Calculated properties

the reaction Ru(CH2CHCH2)* + O* → Ru* + CH2CHCH2O* on Ru(0001)
functional: rev-vdW-DF2
remark: this method missed its lab check; the saddle is only one stage's, and another may be higher; DFT didn't follow the whole path
activation barrier from reactants adsorbed at infinite separation: 2.09 eV

CH2* + O* -> CH* + OH* on Mo (111)
functional: rev-vdW-DF2
remark: this method missed its lab check
activation barrier from reactants adsorbed at infinite separation: 0.68 eV